According to HSE06+D3, orthorhombic BiSbTe$_{3}$ in Pnma has a magnetic moment of 0.00 μB per atom.

At the r²SCAN level, tetragonal SrMnPF in P4/nmm shows a magnetic moment of 0.00 μB per atom.

At the r²SCAN+rVV10 level, tetragonal tantalum molybdenum nitride (Ta$_{3}$Mo$_{3}$N$_{4}$) in P4mm shows a magnetic moment of 0.00 μB per atom.

At the r²SCAN level, ZnMoO4 in P2/c shows a magnetic moment of 0.00 μB per atom.